We ran hybrid DFT (HSE06) on rhombohedral LiAlSnPbO6 [No. 146] (remark: doubtful: it includes the strain energy of another functional's geometry) and found that its ΔH_mix relative to LiAlPb2O6 (R3) and LiAlSn2O6 (R3) is -4.161 meV per atom.